Simulation summary

Zn2H4C(CO3)(OH)2 (#35), element: C by r2SCAN meta-GGA → mean screening shift of C 1s 2.04 eV